Simulation summary

CaBiF7 in Cmcm / r2SCAN / calculated electronic band gap 2.8 eV
sodium beryllium arsenide (NaBeAs) in P4/nmm / DD-r²SCANH with spin-orbit coupling / calculated electronic band gap 2.3 eV
rubidium barium bismuth iodide (Rb2Ba2BiI3) in R-3m / HSE06 / calculated electronic band gap 1.8 eV
lanthanum iron gallium oxide (La2FeGaO6) in R-3 / r2SCAN / calculated electronic band gap 1.4 eV
CaGeF6 in Fm-3m / r2SCAN / calculated electronic band gap 7.4 eV
nickel manganese chloride (NiMn12Cl26) in P-3 / r²SCAN+U / calculated electronic band gap 2.4 eV
barium zinc arsenide (Ba2ZnAs2) in Ibam / HSE06 / calculated electronic band gap 1.2 eV
BiBO3 in Pna2_1 / HSE06 / calculated electronic band gap 4.1 eV
PdSO4 in C2/c / HSE06 / calculated electronic band gap 3.2 eV
calcium uranium fluoride (CaUF6) in Pmma / HSE06 / calculated electronic band gap 3.4 eV
Ba3Cd2O3S2 in R3m / HSE06 / calculated electronic band gap 3.2 eV
natrojarosite (NaFe3(SO4)2(OH)6) / r2SCAN / calculated electronic band gap 1.1 eV
Ca-Mg-In compound Ca2Mg3In in P6_3/mmc / r2SCAN / calculated electronic band gap 0.0 eV
cesium copper gallium chloride (Cs2CuGaCl6) in Imm2 / HSE06 / calculated electronic band gap 2.1 eV
potassium magnesium arsenide (KMg4As3) in P4/mmm / HSE06 / calculated electronic band gap 1.6 eV
iridium silicide (Ir2Si) in Fm-3m / r2SCAN / calculated electronic band gap 0.0 eV
CoO(OH) in Pmn2_1 / PBE0 / calculated electronic band gap 4.1 eV
LaAuO2(SeO4) in P-1 / HSE06 / calculated electronic band gap 3.5 eV
rubidium gold antimonide (Rb2AuSb) in Cmcm / HSEsol / calculated electronic band gap 1.6 eV
potassium gold selenide (KAuSe2) in Immm / HSE06 / calculated electronic band gap 0.7 eV
rhombohedral BaTiO3 in R3m / HSE06 / calculated electronic band gap 4.1 eV; vs lab value: BaTiO3 (P4mm): band gap = 3.3 eV (n-type)
rubidium thallium scandium bromide (Rb2TlScBr6) in Fm-3m / HSE06 / calculated electronic band gap 3.9 eV
L21 LuCo2Sn / r2SCAN / calculated electronic band gap 0.0 eV
ytterbium hafnium oxide (YbHfO3) in Pnma, spin-restricted / r²SCAN+U / calculated electronic band gap 0.8 eV